DFT results

Mg2Zr5O12 (space group P-1) | DFT (PBE) | magnetic moment: 0.00 Bohr magnetons per atom
CsAgP2S6 (space group C2) | r2SCAN+rVV10 | magnetic moment: 0.00 Bohr magnetons per atom
LiVF3 (space group R3c) | DFT (PBE) | magnetic moment: 0.60 Bohr magnetons per atom
Li2Ni3CoO8 (space group Cm) | r2SCAN+U (remark: the magnetic order is undecided) | magnetic moment: 0.21 Bohr magnetons per atom
YbCoIn5 (space group P4/mmm) | r2SCAN meta-GGA | magnetic moment: 0.00 Bohr magnetons per atom
MnFe2B3 (space group C2) | r2SCAN meta-GGA | magnetic moment: 1.05 Bohr magnetons per atom
LiSr3SbO6 (space group R-3c) | r2SCAN meta-GGA | magnetic moment: 0.00 Bohr magnetons per atom
CoPdCl6 (space group R-3) | r2SCAN+U | magnetic moment: 0.00 Bohr magnetons per atom
MoO(PO4) (space group Cc) | r2SCAN+U | magnetic moment: 0.00 Bohr magnetons per atom
V3AuC (space group Pm-3m) | r2SCAN meta-GGA | magnetic moment: 0.00 Bohr magnetons per atom
Li5Ni2H13 (space group P3m1) | r2SCAN meta-GGA | magnetic moment: 0.00 Bohr magnetons per atom
Li3AlF6 (space group R3) | HSE06 hybrid DFT | magnetic moment: 0.00 Bohr magnetons per atom
Ba2CrUO6 (space group Fm-3m) | r2SCAN meta-GGA | magnetic moment: 0.00 Bohr magnetons per atom
KLi2YBi2 (space group P-3m1) | r2SCAN meta-GGA | magnetic moment: 0.00 Bohr magnetons per atom
LiAuCl2 (space group R-3m) | r2SCAN+D4 | magnetic moment: 0.00 Bohr magnetons per atom
CaMnTe2 (space group P3m1) | r2SCAN meta-GGA | magnetic moment: 0.00 Bohr magnetons per atom
Cs3LuSb2 (space group Ibam) | r2SCAN meta-GGA | magnetic moment: 0.00 Bohr magnetons per atom
Mn6Fe3Se10 (space group P2) | r2SCAN meta-GGA (remark: the magnetic order is undecided) | magnetic moment: 0.00 Bohr magnetons per atom
Mn2Co3IrSi2 (space group P-4m2) | r2SCAN meta-GGA | magnetic moment: 1.25 Bohr magnetons per atom
TaBeAs (space group Pnma) | r2SCAN meta-GGA | magnetic moment: 0.00 Bohr magnetons per atom
PdF2-type ZnF2 | r2SCAN+rVV10 | magnetic moment: 0.00 Bohr magnetons per atom
TiCuGe (space group P63/mmc) | r2SCAN meta-GGA | magnetic moment: 0.00 Bohr magnetons per atom
Nb3V3O13 (space group Cm) | r2SCAN meta-GGA | magnetic moment: 0.00 Bohr magnetons per atom
lautite (CuAsS) | DFT (PBE) | magnetic moment: 0.00 Bohr magnetons per atom
RbGaS3 (space group P2_1/c) | r2SCAN+rVV10 | magnetic moment: 0.00 Bohr magnetons per atom
Co3Fe2TiO8 (space group R-3m) | r2SCAN meta-GGA | magnetic moment: 0.07 Bohr magnetons per atom
TaV3B4 (space group Pmm2) | DFT (PBE) | magnetic moment: 0.00 Bohr magnetons per atom
BiIn2Te2 (space group R-3m) | r2SCAN+rVV10 | magnetic moment: 0.00 Bohr magnetons per atom
NaBaVS4 (space group I-4) | DFT (PBE) | magnetic moment: 0.00 Bohr magnetons per atom
MnB4 (space group Pnnm) | r2SCAN meta-GGA | magnetic moment: 0.00 Bohr magnetons per atom
NaTaO3 (space group Cmcm) | r2SCAN meta-GGA | magnetic moment: 0.00 Bohr magnetons per atom
YRh2Pb (space group Fm-3m) | DFT (PBEsol) | magnetic moment: 0.00 Bohr magnetons per atom